We ran G0W0@r2SCAN on MgSiO₆H₆ in P2₁, No. 4 and found that its calculated E_g,dir − E_g (G0W0, no excitonic effects) is 0.11 eV. When Al₂Pt₂La in I4/mmm, No. 139 is calculated with DFT-PBEsol, the formation energy is -1.08 eV atom⁻¹. We ran hybrid DFT (HSE06) on PtPb₂I₆ in P2₁/c, No. 14 and found that its calculated band gap is 2.21 eV. When TcVB in Cmcm, No. 63 is calculated with DFT (r2SCAN), the volume per atom is 10.8 Å³ per atom.